Calculated properties

near-interface Si vacancy in Si3N4/Si(111), 7.0 Å into the Si from interface 1, Si coordination 4 by HSE06 hybrid DFT (remark: one site in one model; shallow levels aren't counted) => equilibrium trap charge state with E_F at E_v of Si 0.00 e, q at E_F = E_CBM of Si -1 e
an O vacancy with added OH near the interface of SiO2 on Si(001) (model 2), 0.8 Å into the Si from interface 1 by TASK (remark: one site in one model; shallow levels aren't counted; a lower structure may be missing) => equilibrium trap charge state with E_F at E_v of Si 1 e, q at E_F = E_CBM of Si -1 e